DFT results

Hf0.5Zr0.5O2:Y (Pca2₁, 6.25% cation-site substitution, 1.56% of O sites vacant for charge balance), (111) film, biaxial strain ε = -3%, one quasi-random cation arrangement in a Hf15Zr15Y2O63 cell by r2SCAN (remark: not checked against measurements) => lattice constant a 5.202 Å, lattice constant b 5.022 Å, lattice constant c 5.077 Å
the aqueous equilibrium C7H6N2 ⇌ C7H5N2⁻ + H⁺, ligand, in any protonation state: benzimidazole by ωB97M-V/SMD//B3LYP-D4 with 12 explicit outer waters plus a DLPNO-CCSD(T) correction found without them (remark: the method's mean absolute error on like measurements is 1.0 log units) => pKa at 25 °C 12.4
gas-phase dissociative electron attachment e⁻ + MoO2Cl(NEtMe) → MoOCl(NEtMe)⁻ + O by r2SCAN-D4//ωB97X-D3(BJ) (remark: not checked against measurements) => thermochemical threshold energy at 0 K 5.66 eV
a-In–Ga–Zn–O with cation ratio In:Ga:Zn = 3:1:2, O atom (bonded to 1 Ga and 2 Zn; 3.09 Å from the defect) at an O vacancy holding one H (charge +1; as H on metal; the missing O was bonded to 2 In, 1 Ga and 1 Zn; nearest metals Zn at 2.0 Å, In at 2.1 Å, Ga at 2.3 Å, In at 2.5 Å and Zn at 3.2 Å) by HSE06 on r2SCAN geometries (remark: such values missed their lab check; a learned potential made the glass) => quadrupole coupling C_Q of ¹⁷O 5.27 MHz
bare TiN(100) surface, reaction Mo(cht)(CO)3 → C10H7MoO3* + H* (by C-H scission, on the surface's metal atoms; Mo(cht)(CO)3 = tricarbonyl(cycloheptatriene)molybdenum) at a full inhibitor layer of acetic acid (bound by AcOH → C2H3O2* + ½ H2; 5.6 per nm²), cell footprint 1.78 nm², gas pressure set to 10 Pa by transition-state theory on optB88-vdW//r2SCAN+rVV10 (remark: not checked against measurements; from a constrained structure, not a true saddle; the final products' energy is unknown; with estimated vibrations) => log10 of the net rate per site in s⁻¹, ignoring competing reactions (150 °C) -41.9, log10 of the net rate per site in s⁻¹, ignoring competing reactions (250 °C) -34.6, log10 of the net rate per site in s⁻¹, ignoring competing reactions (350 °C) -29.5
the reaction AlH2(N(CH3)2)* → AlH(N(CH3)2)* + H* on Al/Ir-terminated IrAl(110) by r2SCAN+rVV10//rev-vdW-DF2 (remark: the same calculation in rev-vdW-DF2 missed its lab check; a bond is so stretched that an adsorbate may be little more than its pieces) => activation barrier from the adsorbed reactant 0.15 eV
am-InGaZnO4 with a surface OH concentration of 6.9 per nm², Al atom (in AlClHO; bonded to O and Cl, and to 2 O of the surface) of the adsorbed product of the step O-AlCl2* + H2O → O-AlCl(OH)* + HCl (earlier: AlCl3 monomer binds at O-H and loses Cl as HCl), surface coverage 0.86 nm⁻² by PBEsol ΔSCF on r2SCAN+rVV10 geometries (remark: its lab check passed, but had no case like this; one small patch, and a learned potential made the glass; the surface is metastable, as it has a lower form; its calibration, in a metal, may not carry over; the product may have lower forms) => core-level Al 2p3/2 binding energy (from the vacuum level of the adsorbate-free surface, calibrated to one measured line) 78.36 eV
V_O with added N near the a-Al2O3/a-InGa3Zn2O8 interface, z = 1.1 Å into amorphous InGa3Zn2O8, with z = 0 at interface 1 by HSE06 (remark: one site in one model; shallow levels aren't counted; includes a wider rearrangement of the stack; its depth differs with its charge) => stable charge with the Fermi level at the VBM of amorphous InGa3Zn2O8 4 e, stable charge with the Fermi level at the CBM of amorphous InGa3Zn2O8 -1 e
hydrogen interstitial defect in amorphous In-Ga-Zn oxide of metal composition In:Ga:Zn = 5:1:3, Fermi energy at E_C, chemical potential set by ½H2 by HSE06 (remark: a learned potential made the glass; not checked against measurements) => standard deviation over samples of the formation energy at the most stable site (charge +1) 0.14 eV, standard deviation over samples of the formation energy at the most stable site (charge -1, counting only the hydride at -1) 0.33 eV
a-In–Ga–Zn–O with cation ratio In:Ga:Zn = 2:1:3, O atom (neighbours Zn at 2.01 Å (which has 4 O), In at 2.10 Å (5 O), In at 2.12 Å (3 O); 2.85 Å from the defect) at an O vacancy (charge +1; the missing O was bonded to 1 In and 2 Zn; nearest metals In at 1.4 Å, Zn at 2.5 Å, Zn at 2.8 Å, In at 3.0 Å and Zn at 3.2 Å) by LAK on r2SCAN geometries (remark: not checked against measurements; a learned potential made the glass; this form is never the stable one in HSE06) => isotropic ¹⁷O hyperfine coupling -67.9 MHz, principal ¹⁷O hyperfine value (smallest in size) -55.4 MHz, principal ¹⁷O hyperfine value (middle in size) -56.0 MHz, principal ¹⁷O hyperfine value (largest in size) -92.2 MHz
reaction Al(CH3CH(CH2)CH3)3Cl* + CoCl* → Al(CH3CH(CH2)CH3)2Cl* + Co(CH3CH(CH2)CH3)Cl* on Al/Co-terminated CoAl(110) by optB88-vdW//rev-vdW-DF2 (remark: this method puts whole depositions too far uphill; the program warned about an electronic state) => reaction energy (each species adsorbed separately) -0.48 eV
fragmentation of adsorbed Al(C2H5)2 into Al(C2H5) and C2H5 adspecies on Al-terminated Al3Ti(110) by rev-vdW-DF2 (remark: this method missed its lab check; no saddle, as the path falls straight to the products; the top lies below the separated reactants or products) => energy of the proposed path's top above the adsorbed reactant 0.00 eV
surface dissociation step Al(C2H5)2I* + * → Al(C2H5)2* + I* on Al/Sc-terminated Al3Sc(111) by rev-vdW-DF2 (remark: this method missed its lab check; an adsorbate has partly split; no saddle, as the path falls straight to the products) => energy of the proposed path's top above the adsorbed reactant 0.05 eV
reaction CHC* → CH* + C* on HfN(100) by non-spin-polarized r2SCAN+rVV10//rev-vdW-DF2 in VASP (remark: the same calculation in rev-vdW-DF2 missed its lab check; these minima needn't be the lowest) => forward barrier from the local minimum just before the transition state 2.269 eV, reverse barrier from the local minimum just after the transition state 1.250 eV
B-Ta2O5 (C2/c), interstitial W, with the pure elements as reservoirs by HSE06 (remark: a lower state may be missing; a hybrid suits this metal reservoir poorly; not checked against measurements) => formation energy with Fermi level at valence band top (charge +5) -13.58 eV, formation energy with Fermi level at valence band top (charge +4) -10.58 eV, formation energy with Fermi level at valence band top (charge +2) -4.05 eV, formation energy with Fermi level at valence band top (charge +1) -0.42 eV, formation energy with Fermi level at valence band top (charge 0) 3.39 eV
gas-phase ion-pair formation e⁻ + BCl(NMe2) → B(NMe2)⁺ + Cl⁻ + e⁻ by ωB97M-V//ωB97X-D3(BJ) (remark: not checked against measurements) => thermochemical threshold energy at 0 K 8.49 eV
the reaction CHCHCHCH* → CHCHCH* + CH* on Al-terminated θ-CuAl2(001) by harmonic transition-state theory on RPBE//rev-vdW-DF2 => log10 of the forward rate constant in s⁻¹ (200 °C) 1.8, log10 of the forward rate constant in s⁻¹ (300 °C) 3.8, log10 of the forward rate constant in s⁻¹ (400 °C) 5.3, log10 of the backward rate constant in s⁻¹ (300 °C, per site at unit coverages) -2.8
CH3NC(CH3)(O)NCH3 on the (111) surface of iridium by rev-vdW-DF2 (remark: this method missed its lab check) => formation energy (against CH4(g), NH3(g), H2O(g) and H2(g)) 4.02 eV
anatase TiO2 with 1 Be for Ti and 1 O vacancy in 16 formula units, lowest arrangement found, stress-free, space group P1, the ideal anatase cell's axes a ≤ b by r2SCAN+rVV10 (remark: not checked against measurements) => lattice constant a 3.770 Å, lattice constant b 3.777 Å, lattice constant c 9.578 Å, volume per formula unit 34.10 Å³, largest deviation of a cell angle from 90° 0.5 degrees
Si(100)-(2×1) surface with every surface dimer terminated by one H per atom, etch step (*Ge)(*Si)(*SiH)SiH + H(g) → (*Si)(*SiH)SiH2 + *Ge• (H• breaking the Si-Ge back bond, from the Si side; Ge in place of one of the site's Si neighbours), 1.18 nm^2 surface supercell by RPBE//r2SCAN+rVV10 (remark: not checked against measurements) => reaction energy (from the separated reactants to the product) -1.03 eV
amorphous Al2O3 film surface with an areal OH density of 7.2/nm², reaction O-H* + SiHCl3 → O-SiHCl2* + HCl, simulation cell cross-section 1.11 nm² by rev-vdW-DF2//r2SCAN+rVV10 (remark: r2SCAN+rVV10 missed its lab check on barriers; includes a surface proton's move; one patch of a glass that a learned potential made; other bonds change too; the slab has a lower form) => activation barrier (from the adsorbed state) 0.17 eV
β-Si3N4(0001) with surface densities of 6.0 nm⁻² for NH2 and 6.0 nm⁻² for NH, band of the bend of NH bonded to two Si (3 modes per cell) at the reacting site before the step N-H* + Hf(OMe)4 → N-Hf(OMe)3* + MeOH, supercell cross-section 1.5 nm² by PBEsol (remark: not checked against measurements) => infrared intensity (per cell, field normal to the surface) 30 km/mol
gas-phase reaction HfCp2Cl2 + SiF(OH)(OSiH3)2 → Hf(OSiF(OSiH3)2)Cp2Cl + HCl, second reactant: a molecular model of a silanol beside a fluoride; surface modeled: silica by PBE0-D3(BJ)//ωB97X-D3(BJ) (remark: not checked against measurements) => reaction enthalpy at 298 K -0.1 kJ/mol
Ni3Al (Pm-3m), B trapped at a vacancy of Ni, B next to 5 Ni, including the vacancy's formation, B taken from B2H6 with release of H2, removed Ni referred to the pure element by r2SCAN (remark: not checked against measurements; run without spin, though r2SCAN would give the crystal moments) => solution energy (without zero-point energy) 0.52 eV, solution energy (with zero-point energy) 0.18 eV